monoclinic AlGaO3 (#9), nitrogen incorporated on the oxygen sublattice (N_O) (next to 1 Al and 2 Ga), site fraction 1/24; GGA-PBEsol; net spin moment of the cell 1 μB; largest spin moment on one atom 0.568 μB
LiFeP (P4/nmm), (100) surface, 7.3 Å film; GGA-PBE (remark: doubtful); density of states within about 0.2 eV of the Fermi level 0.819 states/eV per atom
HfMoC (P3m1), (11-20) surface, 4.7 Å film; RPBE (remark: doubtful: it includes the strain energy of another functional's geometry); surface energy 2.45 J/m2
monoclinic CuInSSe (#9); PET-OMat-S (machine-learned potential); formation energy -0.46 eV/atom
hexagonal NbS2Se2Ta (#187); rev-vdW-DF2 (remark: doubtful); density of states within about 0.4 eV of the Fermi level 0.670 states/eV per atom
orthorhombic Ge3Si2Sn (#31), (100) slab, H-passivated thin film, t = 8.1 Å; r2SCAN meta-GGA; calculated band gap 1.39 eV
rocksalt MgO, (001) slab, 8.5-Å-thick slab; PBEsol+D3(BJ); ionization potential 5.31 eV [experimental value: MgO (Fm-3m): ionisation energy = 6.7 eV (MIES)]
zincblende InP, (110) slab, 6.2-Å-thick slab; GGA-PBE; electron affinity 4.61 eV [experimental value: electron affinity = 4.38 eV (single crystal, (110) face, photoelectric threshold minus gap)]
monoclinic Cd2Mg3O6Zn (#8); GGA-PBE; calculated band gap 1.23 eV
rhombohedral GeSb2Se2Te2 (#160); r2SCAN meta-GGA; hole mass (harmonic mean over directions) 0.299 m_e
monoclinic CGe2Si2Sn (#8), (010) slab, 7.4-Å-thick slab; PBE+D3(BJ); ionization potential 4.58 eV
tetragonal Co2RuTa (#123), palladium incorporated on the ruthenium sublattice (Pd_Ru), 25% Pd doping; GGA-PBE; density of states within about 0.4 eV of the Fermi level 1.050 states/eV per atom
orthorhombic ordered AlP0.25As0.75 (#38); r2SCAN meta-GGA; calculated widest gap near the Fermi level 1.639 eV; calculated gap between filled and empty levels 1.639 eV
Ba5Si3 (P4/ncc), As substituting for Si (next to 1 Si), 1 in 12; vdW-DF-C09; density of states within about 0.4 eV of the Fermi level 0.562 states/eV per atom
trigonal AuPd2Sn2 (#156), (11-20) slab, 8.9-Å-thick slab; GGA-PBEsol (remark: doubtful); density of states within about 0.2 eV of the Fermi level 0.450 states/eV per atom
tetragonal ordered Ga0.5Al0.5P (#115), (100) slab, 9.6-Å-thick slab; PET-OMat-S+D3(BJ) (machine-learned potential); surface energy 1.10 J/m2
α-CsCl (Pm-3m), (110) surface, 8.4 Å film; PBE+D4; electron affinity 1.10 eV
HfWO4 (Pc); GGA-PBEsol; density of states within about 0.4 eV of the Fermi level 0.343 states/eV per atom
orthorhombic ordered Hf0.75Zr0.25O2 (#25), neutral missing oxygen atom (V_O) (site 5 of 6), 24-atom host supercell; WC; calculated widest gap near the Fermi level 2.449 eV; calculated gap between filled and empty levels 1.071 eV
trigonal Ga2InN4Sc (#156), (11-20) slab, 5.0-Å-thick slab; DFT-LDA (remark: doubtful: it includes the strain energy of another functional's geometry); surface energy 1.75 J/m2
rhombohedral Ga5InN6 (#146), neutral missing nitrogen atom (V_N) (site 3 of 4), 24-atom host supercell; optB88-vdW (remark: doubtful: the moment doesn't fit the electron count, so bands are partly filled on this k-mesh); net spin moment of the cell 0.561 μB; largest spin moment on one atom 0.092 μB
orthorhombic Ge2IrNiTi2 (#31), (100) slab, 7.7-Å-thick slab; r2SCAN meta-GGA; density of states within about 0.2 eV of the Fermi level 0.714 states/eV per atom
tetragonal AlCdCuMn (#99), (110) slab, 8.0-Å-thick slab; GGA-PBEsol; work function 4.45 eV
trigonal CN2Ti2Zr (#156), (11-20) slab, 6.2-Å-thick slab; GGA-PBEsol; density of states within about 0.2 eV of the Fermi level 0.464 states/eV per atom
rhombohedral Al2S3 (#167), neutral missing aluminum atom (V_Al), 30-atom host supercell; DFT-LDA (remark: doubtful); net spin moment of the cell 0.000 μB; largest spin moment on one atom 0.000 μB
tetragonal CoNiSi6Ti (#107), (100) slab, 7.3-Å-thick slab; r²SCAN+rVV10; work function 4.78 eV
tetragonal Bi2OSr4 (#139), (100) slab, 5.1-Å-thick slab; GGA-PBEsol; electron affinity 1.53 eV
NiCu5 (P2/m); GGA-PBE; shortest distance between two atoms 2.525 Å
BN (Fmm2), sheet, 5 layers; DFT-LDA; ionization potential 6.14 eV
Ga4N3P (P3m1), neutral Ga-on-P antisite, 32-atom cell; GGA-PBE; mean outward shift of the defect site's first shell of neighbours 0.057 Å; largest shift of a host atom 0.133 Å
6R-Se2Ta (#160), nanosheet, N = 3 layers; PBE+D3(BJ); cleavage energy 0.71 J/m2
Zn5Se2Te3 (R3m), (11-20) surface, 6.3 Å film; GGA-PBE (remark: doubtful: it includes the strain energy of another functional's geometry); surface energy 0.24 J/m2